{"formula": "Cs2YbCl4", "sg": "I4/mmm", "xc": "PBEsol", "length of lattice vector a [Å]": 5.316, "unit-cell parameter c [Å]": 17.02}
{"formula": "V2OH4", "sg": "C2/m", "xc": "PBEsol", "Debye temperature derived from elastic moduli [K]": 760.5}
{"formula": "RbNaZnS2", "sg": "C2/c", "xc": "HSE06", "calculated largest energy gap near the Fermi level [eV]": 3.463, "calculated E_LUMO − E_HOMO [eV]": 3.463}
{"formula": "TiNb2Ge2", "sg": "P4/mbm", "xc": "rMS-RPBEl", "density of states within about 0.4 eV of the Fermi energy [states/eV per atom]": 0.404}